compound; space group; system; functional; mean density of states in a window of roughly ±0.4 eV centred on E_F [states/eV per atom]
Sb1 Te5; P2/m, #10; indium replacing antimony (In_Sb), 1 in 4; DFT-PBEsol; 0.463
C4 Hf1 Nb1 Ta2; Pmm2, #25; neutral vacancy on the hafnium sublattice (V_Hf), 32-atom cell; DFT-PBEsol; 0.280
A15 Nb3Ge; Pm-3n; Ta substituting for Ge, 1 in 8; BEEF-vdW; 0.981
S5 Se3 Ta1 W3; Cm, #8; neutral selenium on the tungsten site (Se_W) (site 2 of 3), 24-atom cell; vdW-DF-cx; 0.185
Mo11 W1; Immm, #71; neutral vacancy on the molybdenum sublattice (V_Mo) (site 3 of 5), 24-atom cell; DFT-PBEsol; 0.685
Mo4CP; I422; -; mBEEF; 0.642
NaInGe; F-43m; neutral Ge vacancy, 24-atom cell; r2SCAN+SOC; 0.133
Cu1 Ir2 Zn5; I4/mmm, #139; neutral iridium on the copper site (Ir_Cu), 32-atom cell; DFT-PBEsol; 0.344